compound & space group & functional & remark & m$_e$* [m_0] \\
\hline
tetragonal Ca$_3$BiClBr$_2$ & P4/mmm, no. 123 & SCAN & - & 0.40 \\
monoclinic C$_2$H$_5$N$_3$O$_3$ & Cc, no. 9 & HISS & - & 1.92 \\
trigonal PbCdS$_2$ & P3m1, no. 156 & GLLB-SC & - & 0.47 \\
cubic Li$_4$Ta$_3$NbO$_{12}$ & Im$\bar{3}$m, no. 229 & DFT-PBEsol & doubtful & 0.40 \\